Calculated properties

compound; symmetry; method; total magnetic moment per atom [μB per atom]; observed
L12 Fe3Pt; Pm-3m; DFT-PBEsol; 2.02; saturation moment per atom = 2.2 μB (Cu3Au (L1_2) type, ordered, extrapolated to 0 K, magnetization)